magnesium arsenate (space group P21/c) | r²SCAN | avg. Bader vol. (Mg) 5.0 Å^3 | avg. Bader vol. (As) 7.7 Å^3 | avg. Bader vol. (O) 17.3 Å^3
KBa4B3O9 (space group Ama2) | r²SCAN | avg. Bader vol. (K) 20.5 Å^3 | avg. Bader vol. (Ba) 23.0 Å^3 | avg. Bader vol. (B) 1.8 Å^3 | avg. Bader vol. (O) 16.6 Å^3
Na3H2F (space group C2/c) | r²SCAN | avg. Bader vol. (Na) 9.1 Å^3 | avg. Bader vol. (H) 16.9 Å^3 | avg. Bader vol. (F) 17.6 Å^3
Ir3NiCo4 (space group C2/m) | r²SCAN | avg. Bader vol. (Co) 9.9 Å^3 | avg. Bader vol. (Ni) 10.6 Å^3 | avg. Bader vol. (Ir) 16.4 Å^3
NpFe (space group Fd-3m) | r²SCAN | avg. Bader vol. (Np) 18.5 Å^3 | avg. Bader vol. (Fe) 12.9 Å^3
Al16Ir7Ti6 (space group Fm-3m) | r²SCAN | avg. Bader vol. (Ti) 12.3 Å^3 | avg. Bader vol. (Ir) 36.3 Å^3 | avg. Bader vol. (Al) 7.1 Å^3
CoGe4 (space group P3121) | r²SCAN | avg. Bader vol. (Co) 12.3 Å^3 | avg. Bader vol. (Ge) 17.1 Å^3
ZnMg3O4 (space group R-3m) | r²SCAN | avg. Bader vol. (Mg) 4.5 Å^3 | avg. Bader vol. (Zn) 8.5 Å^3 | avg. Bader vol. (O) 13.3 Å^3
iodosyl trifluoride (space group P212121) | r2SCAN+rVV10 | avg. Bader vol. (I) 13.5 Å^3 | avg. Bader vol. (O) 14.7 Å^3 | avg. Bader vol. (F) 15.2 Å^3
C14H24O2 (space group P21) | r2SCAN+rVV10 | avg. Bader vol. (C) 7.7 Å^3 | avg. Bader vol. (H) 6.3 Å^3 | avg. Bader vol. (O) 16.5 Å^3
Ti5O9 (space group P1) | r2SCAN+U | avg. Bader vol. (Ti) 7.4 Å^3 | avg. Bader vol. (O) 12.6 Å^3
C22H32N2NiO10 (space group P1) | r2SCAN+rVV10 | avg. Bader vol. (N) 8.5 Å^3 | avg. Bader vol. (H) 5.2 Å^3 | avg. Bader vol. (Ni) 9.1 Å^3 | avg. Bader vol. (C) 8.9 Å^3 | avg. Bader vol. (O) 16.1 Å^3